Formula & Space group & Case & Theory & Remark & Directionally averaged hole effective mass (harmonic mean) [m_0] \\
\hline
tetragonal HfZrO4 & I41/a, no. 88 & -2.4% [001] uniaxial strain & PBEsol & doubtful & 1.797 \\